formula & symmetry & theory & result \\
\hline
Au$_{2}$Pd$_{5}$Fe & I4/mmm, #139 & r2SCAN+SOC & orbital moments (spins along c, Fe) 0.046 μB; orbital moments (spins along a, Fe) 0.079 μB \\
GaAuMn$_{4}$N$_{2}$ & P$\bar{6}$m2, #187 & r2SCAN+SOC & orbital moments (spins along a, Au) 0.015 μB; orbital moments (spins along a, Ga) -0.001 μB; orbital moments (spins along a, N) -0.001 μB; orbital moments (spins along [120], Au) 0.009 μB; orbital moments (spins along [120], Ga) -0.002 μB; orbital moments (spins along [120], N) 0.003 μB \\
MnZrS3 & P21/m & r2SCAN+SOC & orbital moments (spins along b, Mn) 0.006 μB; orbital moments (spins along [−0.58 0 1], Mn) 0.006 μB \\
SnMnBi$_{2}$O$_{6}$ & R3, #146 & r2SCAN+SOC & orbital moments (spins along [0.76 0.41 1], Mn) 0.002 μB; orbital moments (spins along [−0.11 1 0.01], Mn) 0.003 μB \\
MnFeRh6 & P4/mmm & r2SCAN+SOC & orbital moments (spins along c, Mn) 0.020 μB; orbital moments (spins along c, Fe) 0.058 μB; orbital moments (spins along a, Mn) 0.023 μB; orbital moments (spins along a, Fe) 0.062 μB \\
Co$_{10}$YLa & Pmmm, #47 & r2SCAN+SOC & orbital moments (spins along a, La) -0.027 μB; orbital moments (spins along a, Y) -0.030 μB; orbital moments (spins along c, La) -0.019 μB; orbital moments (spins along c, Y) -0.025 μB \\
CoV$_{2}$Ge & P2$_{1}$/m, #11 & r2SCAN+SOC & orbital moments (spins along [0.53 0 1], Co) 0.063 μB \\
AuPt$_{2}$Pd$_{3}$ & P4/mmm, #123 & r2SCAN+SOC & orbital moments (spins along c, Pt) 0.092 μB; orbital moments (spins along a, Pt) 0.138 μB; orbital moments (spins along a, Au) 0.008 μB \\
PtCo$_{2}$ & C2/m, #12 & r2SCAN+SOC & orbital moments (spins along [0.96 0 1], Pt) 0.089 μB; orbital moments (spins along b, Pt) 0.103 μB \\
CoNi5 & Amm2 & r2SCAN+SOC & orbital moments (spins along b, Co) 0.074 μB \\
MnO$_{2}$ & I4/m, #87 & r2SCAN+SOC & orbital moments (spins along c, Mn) -0.012 μB \\
FeCu3 & P4/mmm & r2SCAN+SOC & orbital moments (spins along c, Fe) 0.058 μB; orbital moments (spins along a, Fe) 0.047 μB \\
W$_{2}$GdCsO$_{8}$ & P$\bar{3}$m1, #164 & r2SCAN+SOC & orbital moments (spins along c, Gd) 0.015 μB; orbital moments (spins along a, Gd) 0.015 μB \\
Au$_{4}$Pd$_{3}$Cr & Immm, #71 & r2SCAN+SOC & orbital moments (spins along [0.52 1 0], Cr) 0.011 μB; orbital moments (spins along c, Cr) 0.008 μB \\
MgMnF5 & P21/c & r2SCAN+SOC & orbital moments (spins along b, Mn) -0.007 μB \\
MnIr3Al4 & Pmmm & r2SCAN+SOC & orbital moments (spins along c, Mn) 0.028 μB; orbital moments (spins along a, Mn) 0.018 μB \\
Ga$_{2}$Co$_{5}$V & I4/mmm, #139 & r2SCAN+SOC & orbital moments (spins along c, V) 0.012 μB; orbital moments (spins along a, V) 0.010 μB \\
MnNi15Al4 & P4/mmm & r2SCAN+SOC & orbital moments (spins along c, Mn) 0.012 μB; orbital moments (spins along a, Mn) 0.013 μB \\
ZnNi$_{8}$Co$_{2}$ & C2/m, #12 & r2SCAN+SOC & orbital moments (spins along [1 0 0.44], Co) 0.081 μB \\
FeCo2AuN & P4/mmm & r2SCAN+SOC & orbital moments (spins along a, Au) 0.047 μB \\
RuCo$_{2}$YC & P4/mmm, #123 & r2SCAN+SOC & orbital moments (spins along c, Co) 0.023 μB \\
TiCrN & P4/nmm, #129 & r2SCAN+SOC & orbital moments (spins along c, Cr) -0.010 μB; orbital moments (spins along a, Cr) -0.007 μB \\
Pd$_{4}$FeV & P4/mmm, #123 & r2SCAN+SOC & orbital moments (spins along b, V) 0.016 μB; orbital moments (spins along b, Fe) 0.053 μB; orbital moments (spins along c, V) -0.008 μB; orbital moments (spins along c, Fe) 0.056 μB \\
Cr$_{2}$VC$_{2}$ & Cmcm, #63 & r2SCAN+SOC & orbital moments (spins along [1 0.30 0], Cr) -0.008 μB \\